First-principles data

* Fe5Co3 [P4/mmm]: BEEF-vdW average DOS within approximately ±0.4 eV of the Fermi level 0.609 states/eV per atom, spin polarization P close to the Fermi level -48.79 %, largest on-site spin moment 2.705 Bohr magnetons
* AlB2-type TaB2 [P6/mmm], Se substituting for B, 1 in 16: HSE06 average DOS within approximately ±0.4 eV of the Fermi level 0.301 states/eV per atom
* MgPd3Au3 [P6_3/m]: r2SCAN average DOS within approximately ±0.4 eV of the Fermi level 0.296 states/eV per atom
* NbPd3Zn2 [P4/mmm], Mo substituting for Nb (Mo_Nb), 1 in 4: r2SCAN average DOS within approximately ±0.4 eV of the Fermi level 0.403 states/eV per atom
* SrPt3P [C2/m], Pd substituting for Pt (Pd_Pt) (12-fold site), 1 in 18: WC average DOS within approximately ±0.4 eV of the Fermi level 0.387 states/eV per atom
* Au7CuAl2 [I4/mmm]: BEEF-vdW average DOS within approximately ±0.4 eV of the Fermi level 0.309 states/eV per atom
* Rh2In9 [P2_1/c]: HSE06 average DOS within approximately ±0.4 eV of the Fermi level 0.272 states/eV per atom
* D03 Fe3Ge, In substituting for Fe (In_Fe) (next to 4 Fe and 4 Ge), 16.7% In: PBEsol average DOS within approximately ±0.4 eV of the Fermi level 0.966 states/eV per atom, spin polarization P close to the Fermi level -49.27 %, net spin magnetisation per cell 10.23 Bohr magnetons, largest on-site spin moment 2.333 Bohr magnetons
* TiCuNi4 [R3m]: OFR2 average DOS within approximately ±0.4 eV of the Fermi level 1.088 states/eV per atom, mixing energy relative to TiCu5 and TiNi5 in the F-43m structure 4.382 meV atom⁻¹
* Ag2Cu3Al2 [P3m1], Pd substituting for Ag (next to 9 Ag and 3 Al), 25% Pd: HSE06 (remark: doubtful: differences from other cells or methods may come from unequal k-meshes, smearings or other settings) average DOS within approximately ±0.4 eV of the Fermi level 0.209 states/eV per atom
* In3AlN3As [P3m1]: r²SCAN+rVV10 average DOS within approximately ±0.4 eV of the Fermi level 0.064 states/eV per atom
* Sn2AsTe [P-3m1], neutral Sn vacancy (V_Sn) (next to 6 Te), 36-atom cell: HSE12 average DOS within approximately ±0.4 eV of the Fermi level 0.370 states/eV per atom